According to r2SCAN+rVV10, VWO4 in Pmc21 has a ΔE$_f$ of -2.34 eV per atom.